DFT results

With r2SCAN+rVV10, we obtain for initially bare Si0.5Ge0.5(100), with buckled dimers (p(2×2)), after adsorbing 6.5 Br per nm² (simulation cell with a 1.23 nm² cross-section parallel to the surface) (remark: from a provisional projection; one random arrangement of the alloy) a mean Br-Ge ICOHP (added Br bonded to 1 Ge) of -5.82 eV and a mean Br-Ge bond order ICOBI (added Br bonded to 1 Ge) of 0.92.